Simulation summary

Task: estimate the HSE06 hybrid DFT result for F2Li5NaTe2 (space group No. 139).
Answer: polycrystalline P-wave velocity 4.617 km s⁻¹, S-wave velocity of the polycrystalline material 2.777 km s⁻¹ and Debye temperature from elastic constants 365.0 K

Task: estimate the DFT (PBEsol) result for Ag3AsCs3P (space group No. 160).
Answer: polycrystalline P-wave velocity 2.458 km s⁻¹, S-wave velocity of the polycrystalline material 1.214 km s⁻¹ and Debye temperature from elastic constants 129.0 K

Task: estimate the PET-OMAD-S (machine-learned potential) result for ZrCuGa (space group F-43m).
Answer: polycrystalline P-wave velocity 5.132 km s⁻¹, S-wave velocity of the polycrystalline material 2.792 km s⁻¹ and Debye temperature from elastic constants 358.9 K

Task: estimate the DFT (PBEsol) result for the indium gallium aluminum antimonide InGa2Al2Sb5 (space group No. 8).
Answer: polycrystalline P-wave velocity 4.152 km s⁻¹, S-wave velocity of the polycrystalline material 2.343 km s⁻¹ and Debye temperature from elastic constants 250.0 K

Task: estimate the SevenNet-0 (machine-learned potential) result for the gold copper silicide AuCuSi (space group No. 216).
Answer: polycrystalline P-wave velocity 3.451 km s⁻¹, S-wave velocity of the polycrystalline material 1.029 km s⁻¹ and Debye temperature from elastic constants 138.5 K

Q: What does DFT (PBEsol) give for the Fe-Pd-Ni compound Fe2Pd3Ni (space group No. 12)?
A: The polycrystalline P-wave velocity is 5.457 km s⁻¹, the S-wave velocity of the polycrystalline material is 2.845 km s⁻¹ and the Debye temperature from elastic constants is 402.6 K.

Task: estimate the DFT (PBEsol) result for the Ir-Co compound IrCo5 (space group No. 8).
Answer: polycrystalline P-wave velocity 5.936 km s⁻¹, S-wave velocity of the polycrystalline material 3.269 km s⁻¹ and Debye temperature from elastic constants 485.9 K

Task: estimate the DFT (PBEsol) result for Sc4Cu3Ag3 (space group Amm2).
Answer: polycrystalline P-wave velocity 4.673 km s⁻¹, S-wave velocity of the polycrystalline material 2.247 km s⁻¹ and Debye temperature from elastic constants 292.3 K